First-principles data

Formula	Method	Remark	κ_AF(300 K) [W/(m·K)]	Thermal diffusivity κ/(ρc) at 300 K [mm²/s]
amorphous Hf65Ba35 oxynitride with 31% N	r²SCAN+rVV10	a learned potential made the glass; this method failed its lab check; its conductivities tend to be low	0.565	0.281
amorphous Hf74Si26 oxynitride with 43% N	r²SCAN+rVV10	a learned potential made the glass; this method failed its lab check; its conductivities tend to be low	0.711	0.302
Ge0.17Sb0.51Te0.06Se0.26 glass	r²SCAN+rVV10	a learned potential made the glass; this method failed its lab check; its conductivities tend to be low	0.171	0.129
Ge0.22Sb0.13Se0.21S0.44 glass	r²SCAN+rVV10	a learned potential made the glass; this method failed its lab check; its conductivities tend to be low	0.168	0.129